Computed values

HSE06 run on Be₂GeO₄ (Pnma) finished: theoretical Eg = 6.01 eV
r²SCAN run on LaIrTe (F4̄3m) finished: theoretical Eg = 0.00 eV